| crystal | system | functional | remark | ¹⁷O quadrupolar coupling constant C_Q [MHz] |
|---|---|---|---|---|
| low-density amorphous InGaZnO4 (4.75 g/cm³) | O atom (bonded to 2 In and 2 Zn; 3.78 Å from the defect) at an O vacancy holding one H (charge +1; as H on metal; the missing O was bonded to 2 In and 1 Ga; nearest metals Ga at 1.8 Å, In at 2.3 Å, In at 2.4 Å, Ga at 3.3 Å and Zn at 3.4 Å) | HSE06 on r²SCAN geometries | such values missed their lab check; a learned potential made the glass | 4.63 |